Crystal, Case, Theory, Remark, Result
interstitial B near the interface of HfO2/SiO2 on Si(001) (model 2), "0.0 Å into the amorphous SiO2 from interface 3, the second interface of SiO2 with HfO2, bonded to 2 O at charge +3, bonded to 2 Hf + 1 O at charge -1, Fermi level at the VBM of Si, against α-rhombohedral B", HSE06, one site in one model; not converged with the cell's size; its depth differs with its charge; not checked against measurements, E^f (q = +2) 1.72 eV
CH3O adsorbed on Ir(111) precovered with 1.9 acac per nm², "1.61 nm² cell, acac: acetylacetonate", r2SCAN+rVV10//rev-vdW-DF2, the same calculation in rev-vdW-DF2 missed its lab check on clean surfaces, formation energy w.r.t. CH4(g) + H2O(g) + H2(g) 0.97 eV
MoBr2 on Br/Mo(110) at an Br precoverage of 6.2 atoms/nm², slab cell with a surface area of 1.12 nm², RPBE//rev-vdW-DF2, the same calculation in rev-vdW-DF2 missed its lab check on clean surfaces, "formation energy w.r.t. Mo(s) + HBr(g) + H2(g) -0.22 eV; change in adsorbate binding energy from the clean surface (positive = weakened, negative = strengthened) 2.25 eV"
interstitial H near the interface of SiO2 on the polar faces of 4H-SiC (model 3), "1.4 Å into the amorphous SiO2 from interface 1, the Si face, (0001), of 4H-SiC against SiO2, bonded to 1 C at charge +1, bonded to 1 C at charge -1, Fermi level at the VBM of 4H-SiC, against H2 molecules", HISS, one site in one model; not checked against measurements, E^f (q = -1) 2.82 eV